DFT results

Formula & Space group & Case & Functional & Average nearest-neighbor distance ⟨dNN⟩ [Å] & Slab thickness d between the centres of the outermost atoms [Å] & Minimum distance between any two atoms [Å] \\
\hline
Na2ScO6I & R-3 & (11-20) surface, 8.2 Å film & r2SCAN & 1.929 & 7.666 & 1.783 \\
V2Mo2Al3(0001) & R-3m & film 18.4 angstroms in thickness & r2SCAN & 2.577 & 17.49 & 2.456 \\